DFT results

Compound & Symmetry & Theory & Result \\
\hline
IF$_{3}$ & Cmc2$_{1}$, orthorhombic & PET-OMat-S+D3(BJ) (machine-learned potential) & volume 18.3 Å³ per atom \\
FeCo$_{4}$Ni$_{3}$ & P-4m2, tetragonal & WC & density of states within about 0.2 eV of the Fermi level 0.841 states/eV per atom; spin polarisation near the Fermi level -63.48 %; largest spin moment on one atom 2.691 μB \\